Computed values

| formula | space group | system | experiment | theory | remark | result |
|---|---|---|---|---|---|---|
| Al2NiRu | P4/mmm, #123 | (110) face, d_slab = 6.3 Å | - | PBEsol | - | surface energy 2.17 J/m² |
| ordered W0.5Mo0.5Te2 | P-6m2, #187 | neutral tellurium-site vacancy (V_{Te}) (next to 3 W), cell size N_atoms = 24 | - | rVV10 | - | mean outward shift of the defect site's first shell of neighbours -0.225 Å; largest shift of a host atom 0.275 Å |
| AsO8SbTa2 | Pnn2, #34 | - | - | PBE | doubtful | electron effective mass 1.23 electron masses |
| ordered HgS0.5Se0.5 | Cm, #8 | (010) face, d_slab = 6.4 Å | - | PBEsol | - | electron affinity 4.47 eV |
| NaScO2 | I41/amd | Mg substituting for Sc, 1 in 8 | - | PBEsol | - | substitution energy 4.70 eV |
| O4TaV | Cmmm, #65 | (100) face, d_slab = 13.2 Å | - | LDA | - | calculated band gap 0.00 eV |
| zinc-blende CSi | - | (110) face, 4.7 Å thick hydrogen-passivated film | bulk CSi (3C, F-43m): band gap 2.39 eV (298 K) | GLLB-SC | - | calculated band gap 4.46 eV |
| PdPt3Sb4Sc4 | P-43m, #215 | - | - | PBEsol | - | formation energy -1.16 eV per atom |